Cs2AuAs (space group Cmcm)
functional: PBEsol+D3(BJ)
remark: doubtful: it includes the strain energy of another functional's geometry
ΔEf: -0.47 eV atom⁻¹

Al3Ga3Sb4As2 (space group P3m1)
functional: PET-OMat-S (machine-learned potential)
frequency of the lowest Γ-point optical mode (negative values denote imaginary frequencies): 31.09 1/cm

GaGeP (space group P3m1)
functional: PBEsol+D3
computed smallest direct gap: 0.834 eV

FeCo4Pt (space group P6/mmm)
functional: GGA-PBEsol
polycrystalline transverse sound velocity: 2.777 km/s
θD^el: 410.4 K

RbMg4Sb3 (space group P4/mmm), ε_[001] = +1%, uniaxial
functional: QSGW
computed smallest direct gap: 1.925 eV

LiSr2AgO4 (space group P4/mmm)
functional: HSE
ΔEf: -1.81 eV atom⁻¹

MnTeS2 (space group R-3m), -2% biaxial strain in the (0001) plane
functional: DFT-LDA
density of states within about 0.2 eV of the Fermi energy: 0.613 states/eV per atom
mean carrier speed at the Fermi energy: 4.304 10⁵ m/s
spin polarization near EF: -49.12 %
largest atomic spin magnetic moment: 1.814 Bohr magnetons
magnetocrystalline anisotropy energy density (positive for an easy axis): -1.435 MJ/m³
orbital magnetic moment of the most magnetic element: 0.021 Bohr magnetons

VSe (space group P63/mmc), ε_[1-100] = +2.4%, uniaxial
functional: TM
remark: not the ground state
net magnetic moment μ: 1.38 μ_B/atom

DyNi2Pb (space group Fm-3m)
functional: MACE-MPA-0 (machine-learned potential)
B0: 93 GPa

khatyrkite (Al2Cu)
functional: DFT-LDA
density of states within about 0.4 eV of the Fermi energy: 0.339 states/eV per atom

Sc2In3YN6 (space group P3m1)
functional: N12
frequency of the lowest Γ-point optical mode (negative values denote imaginary frequencies): 60.70 1/cm
average ε∞: 9.593
n_avg (long-wavelength limit, mean over directions): 3.097

Cu2GeSTe2 (space group Imm2), shear strain of +2.25% between the [100] and [010] directions
functional: HSE
computed energy band gap: 0.00 eV

Hf2TiO5 (space group Cmc21), at 4 GPa
functional: GGA-PBEsol
remark: doubtful: it relaxed to a cell whose proportions differ from the given one's by over 8%
volume per atom: 12.5 Å^3/atom

PbPtO4 (space group P2/m)
functional: WC
ΔEf: -0.72 eV atom⁻¹

RbCuScF6 (space group P312)
functional: GGA-PBEsol
volume per atom: 17.1 Å^3/atom

ZrTaSe2Te2 (space group P-3m1)
functional: rVV10
density of states within about 0.2 eV of the Fermi energy: 0.510 states/eV per atom
Hill shear modulus: 23.81 GPa
VRH-averaged elastic modulus E: 58.58 GPa
elastic tensor component C11: 98.20 GPa
elastic tensor component C12: 22.47 GPa
elastic tensor component C13: 13.75 GPa

Ti2Nb2WRu3 (space group I4mm)
functional: GGA-PBEsol
longitudinal acoustic velocity (polycrystalline average): 5.847 km/s
polycrystalline transverse sound velocity: 2.922 km/s
θD^el: 394.6 K

IrCu11 (space group P-62m), biaxially strained by +3% in the (11-20) plane
functional: r²SCAN
volume per atom: 12.2 Å^3/atom

Si3Te4 (space group R-3m)
functional: rev-vdW-DF2
density of states within about 0.2 eV of the Fermi energy: 0.432 states/eV per atom

antiperovskite Ba3SnO, biaxially strained by -1.5% in the (001) plane
functional: r²SCAN
calculated density: 5.669 g/cm^3
mean nearest-neighbour distance: 2.929 Å
shortest O–X distance (X in the first shell): 2.692 Å
first-shell O bond distance (max.): 2.762 Å
εzz (z normal to the (001) plane): 1.031 %

KCdGeO3F (space group P-6m2)
functional: DFT-LDA
computed energy band gap: 0.75 eV

Lu5SbBi4 (space group I4/m)
functional: WC
density of states within about 0.2 eV of the Fermi energy: 0.157 states/eV per atom

InAl5N6 (space group P3m1), biaxially strained by -2% in the (0001) plane
functional: r²SCAN
εzz (z normal to the (0001) plane): 1.048 %

ordered MgZr0.5Hf0.5N2 (space group P2/m)
functional: HSE
computed energy band gap: 2.11 eV